one H sitting in an O vacancy of amorphous In-W oxide having In:W = 14:1 (mean over sites) was studied in HISS (remark: a learned potential made the glass; not checked against measurements; only 4 of 12 sites gave a value), where its reaction energy (eV/H) for vacancy filling from gaseous H2, empty q = 0, filled q = +1, Fermi level pinned at the CBM, negative = favorable equals -0.56 eV. an O vacancy holding one H in amorphous In-W oxide (In:W = 5:1) (mean over sites) was studied in DFT (r2SCAN) (remark: a learned potential made the glass; not checked against measurements), where its reaction energy (eV/H) for vacancy filling from gaseous H2, empty q = 0, filled q = +1, Fermi level pinned at the CBM, negative = favorable equals -0.58 eV. Within hybrid DFT (HSE06), one H sitting in an O vacancy of amorphous In-Si oxide having In:Si = 5:1 (mean over sites) (remark: a learned potential made the glass; not checked against measurements) is found to have a reaction energy (eV/H) for vacancy filling from gaseous H2, empty q = 0, filled q = +1, Fermi level pinned at the CBM, negative = favorable of -0.66 eV and a reaction energy (eV/H) for vacancy filling from gaseous H2, empty q = +2, filled q = +1, Fermi level pinned at the CBM, negative = favorable of -0.09 eV.